Computed values

CdGePBi (space group R3m)
functional: PBEsol
mean Fermi speed: 8.824 10⁵ m/s

AgScOSe (space group Pmm2), under 2 GPa
functional: PBE+D3(BJ)
remark: doubtful
mean Fermi speed: 5.024 10⁵ m/s

FeCo3 (space group Pm-3m)
functional: PBEsol
remark: doubtful
mean Fermi speed: 2.918 10⁵ m/s

FeCoCuPb (space group F-43m)
functional: WC
mean Fermi speed: 4.270 10⁵ m/s
maximum site-projected spin moment: 2.767 μ_B

Mo2RhPt (space group Pmm2)
functional: LDA
remark: doubtful
mean Fermi speed: 4.224 10⁵ m/s

Cu2SbBr (space group P3m1)
functional: r²SCAN+rVV10
remark: doubtful
mean Fermi speed: 8.263 10⁵ m/s

AuSbSe2 (space group P4mm)
functional: LDA
mean Fermi speed: 9.339 10⁵ m/s

Ag2CuAl (space group P3m1), +1.6% uniaxial strain along [11-20]
functional: LDA
remark: doubtful
mean Fermi speed: 9.092 10⁵ m/s

NiCu (space group Cmmm)
functional: PBE
mean Fermi speed: 3.219 10⁵ m/s

L12 Ni3Fe
functional: PBE
remark: doubtful
mean Fermi speed: 3.435 10⁵ m/s

ordered Ta0.5Nb0.5As0.5P0.5 (space group Imm2)
functional: rSCAN
remark: doubtful
mean Fermi speed: 3.287 10⁵ m/s

AuCu3-type YSn3 (space group Pm-3m)
functional: r2SCAN
remark: doubtful
mean Fermi speed: 7.779 10⁵ m/s

TiTaRu2 (space group Fm-3m)
functional: revPBE
mean Fermi speed: 3.337 10⁵ m/s

Al
functional: PBE
remark: doubtful
mean Fermi speed: 15.04 10⁵ m/s

AuSn3 (space group Pm-3m)
functional: LDA (VWN)
mean Fermi speed: 8.497 10⁵ m/s

Ag (space group Im-3m)
functional: WC
mean Fermi speed: 13.62 10⁵ m/s

PdLi3 (space group Pm-3m)
functional: PBE
remark: doubtful
mean Fermi speed: 7.667 10⁵ m/s

WCoSi2 (space group P4/mmm)
functional: PBEsol
remark: doubtful
mean Fermi speed: 3.680 10⁵ m/s

AuGaSe2 (space group P3m1), under 3 GPa
functional: LDA
remark: doubtful
mean Fermi speed: 2.913 10⁵ m/s

CsCl-type AlIr, in the AlCu lattice
functional: PBEsol
mean Fermi speed: 4.915 10⁵ m/s

ordered Ta0.5Nb0.5P (space group Pmm2), under +1.8% shear between [001] and [010]
functional: rev-vdW-DF2
remark: doubtful
mean Fermi speed: 3.155 10⁵ m/s

fcc La (space group Fm-3m)
functional: PBE
mean Fermi speed: 4.091 10⁵ m/s
GH: 14.53 GPa
modulus of elasticity (Hill average): 36.52 GPa
energy relative to hcp: -18.91 meV atom⁻¹
Poisson's ratio from the Hill-averaged bulk and shear moduli: 0.256
polycrystalline longitudinal sound velocity: 2.660 km/s
experiment: Poisson's ratio = 0.28 (fcc, polycrystal, derived from measured elastic moduli); La (P63/mmc): Young's modulus = 36.28 GPa; La (hexagonal, P63/mmc): longitudinal speed of sound = 2.77 km/s (293 K); La (α, hexagonal, P63/mmc): shear modulus = 15 GPa

AgAlTe2 (space group P-3m1), +3% biaxial strain in (0001), no Poisson relaxation
functional: PBE
mean Fermi speed: 3.947 10⁵ m/s
E_strained − E_unstrained: 15.30 meV atom⁻¹
mean in-plane stress σ∥ (positive = tensile): 3.104 GPa

AlPt2 (space group I4/mmm)
functional: PBE+SOC
remark: doubtful
mean Fermi speed: 7.514 10⁵ m/s

CuIn (space group P-6m2)
functional: r2SCAN
remark: doubtful
mean Fermi speed: 10.52 10⁵ m/s

VN (space group Fm-3m), on the lattice of NbN
functional: revPBE
mean Fermi speed: 2.468 10⁵ m/s
spin polarization P close to the Fermi level: 68.23 %
maximum site-projected spin moment: 1.467 μ_B

Ag2CuIn (space group P3m1), under 5 GPa
functional: PBE+SOC
remark: doubtful
mean Fermi speed: 8.802 10⁵ m/s

CrRu2Si (space group Fm-3m)
functional: PBE
remark: not the ground state
mean Fermi speed: 1.256 10⁵ m/s
maximum site-projected spin moment: 2.129 μ_B

TaMoN2 (space group P4/mmm), in the TaNbN2 lattice
functional: PBEsol
remark: doubtful
mean Fermi speed: 5.489 10⁵ m/s

AlMo (space group Cmmm)
functional: r2SCAN
remark: doubtful
mean Fermi speed: 7.206 10⁵ m/s

BaPtGe (space group P-6m2)
functional: PBEsol
remark: doubtful
mean Fermi speed: 3.508 10⁵ m/s

face-centered cubic Ac
functional: r2SCAN
remark: doubtful
mean Fermi speed: 3.640 10⁵ m/s